1. MgMn2Zn3S2Se4 [Cm]: HSE06 hybrid DFT largest atomic spin magnetic moment 4.488 μB
2. B1 RbF, +2% uniaxial strain along [001], other dimensions held: GGA-PBEsol calculated minimum direct band gap 5.622 eV; vs experimental value: unstrained RbF (NaCl structure, Fm-3m): band gap = 10.3 eV
3. TaNiGe [Imm2]: SevenNet-0 (machine-learned potential) formation energy per atom -0.39 eV atom⁻¹
4. HfCoC2 [P4/nmm]: r2SCAN meta-GGA formation energy per atom -0.39 eV atom⁻¹